Simulation summary

Task: estimate the rev-vdW-DF2 result for monoclinic Mg1 O2 Sn1 in No. 6 (at 1.5 GPa).
Answer: theoretical density 4.630 g/cm³, average nearest-neighbour interatomic distance 2.050 Å and average distance from the Mg site to its 3 nearest neighbors 2.010 Å

Task: estimate the DFT-PBE result for tetragonal Ge1 Sb2 Se4 in No. 119.
Answer: theoretical density 5.614 g/cm³, average nearest-neighbour interatomic distance 2.839 Å, cell length a 5.741 Å, unit-cell parameter c 11.34 Å and d_avg (Se site to first-shell neighbours) 2.862 Å

Q: What does DFT-r2SCAN give for rhombohedral S2 Sb1 Tl1 in No. 166?
A: The theoretical density is 6.250 g/cm³, the average nearest-neighbour interatomic distance is 2.877 Å, the cell length a is 4.019 Å, the unit-cell parameter c is 22.23 Å and the average distance from the Sb site to its 6 nearest neighbors is 2.774 Å.
Experiment gives S2 Sb1 Tl1 (weissbergite, P-1) a density of 5.79 g/cm³.

Task: estimate the DFT-PBE result for rhombohedral Br2 La1 P2 Ta1 in No. 166.
Answer: theoretical density 6.012 g/cm³, average nearest-neighbour interatomic distance 2.674 Å, cell length a 4.959 Å, unit-cell parameter c 21.07 Å and average distance from the Br site to its 6 nearest neighbors 2.914 Å

Task: estimate the DFT-PBE result for Ni3Sb in Pm-3m.
Answer: theoretical density 9.487 g/cm³, average nearest-neighbour interatomic distance 2.642 Å, cell length a 3.736 Å and minimum distance from Ni to any other atom 2.642 Å

Q: What does DFT-PBEsol give for cubic K1 La1 O6 Ti2 in No. 225?
A: The theoretical density is 5.253 g/cm³ and the average nearest-neighbour interatomic distance is 2.101 Å.

Task: estimate the DFT-PBE result for cubic Ir1 Mg1 O6 Sr2 in No. 225 (-3.6% biaxial strain in the (001) plane) (remark: not the ground state).
Answer: theoretical density 6.741 g/cm³, average nearest-neighbour interatomic distance 2.076 Å, smallest first-neighbour distance of iridium 1.894 Å, longest Ir–neighbour distance in the first coordination sphere 1.963 Å and strain component in the direction normal to (001) 2.861 %

Q: What does PBE+D3(BJ) give for trigonal Al4 S1 Se2 Te1 in No. 156?
A: The theoretical density is 3.510 g/cm³, the average nearest-neighbour interatomic distance is 2.471 Å, the cell length a is 3.770 Å, the unit-cell parameter c is 16.36 Å and the average distance from the Al site to its 4 nearest neighbors is 2.498 Å.

Q: What does DFT-PBE give for cubic Hf3 N4 Ti1 in No. 221?
A: The theoretical density is 11.81 g/cm³, the average nearest-neighbour interatomic distance is 2.240 Å, the cell length a is 4.480 Å and the average distance from the Ti site to its 6 nearest neighbors is 2.240 Å.

Q: What does DFT-PBE give for cubic H6 Li1 Pb1 Ti1 in No. 216?
A: The theoretical density is 4.260 g/cm³, the average nearest-neighbour interatomic distance is 1.933 Å, the cell length a is 7.477 Å and the average distance from the Pb site to its 12 nearest neighbors is 2.644 Å.

Q: What does DFT-PBEsol give for zinc-blende ZnSe in F-43m (-2.25% biaxial strain in the (110) plane)?
A: The theoretical density is 5.495 g/cm³, the average nearest-neighbour interatomic distance is 2.412 Å, the smallest first-neighbour distance of selenium is 2.412 Å, the longest Se–neighbour distance in the first coordination sphere is 2.429 Å and the strain component in the direction normal to (110) is 1.883 %.
As measured, unstrained ZnSe (sphalerite, F-43m) has a density of 5.28 g/cm³.

Task: estimate the DFT-r2SCAN result for CSi3O8 in P3.
Answer: theoretical density 2.357 g/cm³, average nearest-neighbour interatomic distance 1.509 Å, cell length a 4.699 Å, unit-cell parameter c 8.265 Å and average distance from the C site to its 4 nearest neighbors 1.384 Å

Task: estimate the DFT-PBEsol result for beta-MnO2 (remark: not the ground state).
Answer: theoretical density 5.259 g/cm³, average nearest-neighbour interatomic distance 1.869 Å, cell length a 4.396 Å, unit-cell parameter c 2.842 Å and average distance from the Mn site to its 6 nearest neighbors 1.877 Å
Experiment gives MnO2 (P42/mnm) a density of 5 g/cm³ (pyrolusite) and a = 4.4 Å (pyrolusite (β, rutile type), approximate, rounded value).

Q: What does DFT-PBEsol give for HfZrNiSi2 in I-4m2?
A: The theoretical density is 7.749 g/cm³, the average nearest-neighbour interatomic distance is 2.512 Å, the cell length a is 3.843 Å, the unit-cell parameter c is 11.16 Å and the average distance from the Zr site to its 8 nearest neighbors is 2.626 Å.

Q: What does DFT-r2SCAN give for hexagonal Al1 Cu3 in No. 194?
A: The theoretical density is 7.485 g/cm³, the average nearest-neighbour interatomic distance is 2.564 Å, the cell length a is 5.166 Å, the unit-cell parameter c is 4.178 Å and the minimum distance from Cu to any other atom is 2.561 Å.

Task: estimate the DFT-r2SCAN result for CaF2 in Pmc21.
Answer: theoretical density 3.050 g/cm³, average nearest-neighbour interatomic distance 2.266 Å, cell length a 3.475 Å, length of lattice vector b 4.140 Å, unit-cell parameter c 5.911 Å and minimum distance from Ca to any other atom 2.206 Å
Experiment gives CaF2 (cubic, Fm-3m) a density of 3.18 g/cm³ (293 K).